Within HSE06, V_O–2H complex near the interface of a-ZrO2 on a-Al2O3 (0.1 Å into the a-Al2O3 from interface 1) (remark: one site in one model; a metastable level; the passivant doesn't stay bonded at the defect; the defect moves or rebonds away from this site; its depth differs with its charge; this method missed its lab check) is found to have a trap energy ET − EV for the +4/+3 transition, with respect to the a-ZrO2 valence band of 4.00 eV.